First-principles data

layer of atomic H on the N-terminated ε-TaN(10-11) surface, H at a coverage of 9.5 × 10¹⁸ atoms m⁻²
functional: r²SCAN+rVV10 on rescaled rev-vdW-DF2 geometries
remark: the same calculation in rev-vdW-DF2 missed its lab check on pure metals
mean adsorption energy per adsorbed H atom w.r.t. ½ H2 in the gas phase, negative if exothermic: -0.77 eV

a layer of atomic H on the Mo(100) surface, 10.1 H atoms/nm²
functional: BEEF-vdW on rescaled rev-vdW-DF2 geometries
remark: the same calculation in rev-vdW-DF2 missed its lab check on pure metals
mean adsorption energy per adsorbed H atom w.r.t. ½ H2 in the gas phase, negative if exothermic: -0.47 eV